First-principles data

According to r²SCAN, LiTlZrF6 [P312] (remark: without LO-TO splitting) has a top optical phonon of 574 cm⁻¹.